Compound; System; Method; Remark; Energy change on segregation from an interstitial site in bulk NiAl (negative if energetically favourable) [eV]
interstitial H at the Σ3 (112)[1-10] symmetric tilt grain boundary in CsCl-type NiAl; most stable interstitial site, one solute atom per 0.80 nm²; r2SCAN; not checked against measurements; -0.36